{"compound": "tetragonal YbGa2Al2", "space_group": "I4/mmm", "system": "neutral N_i center, 25-atom cell", "method": "r2SCAN", "displacement d_max of the most displaced host atom [Å]": 0.266}
{"compound": "Sn3Si5C2Ge6", "space_group": "P1", "system": "neutral H interstitial, 32-atom cell", "method": "r2SCAN", "displacement d_max of the most displaced host atom [Å]": 1.249}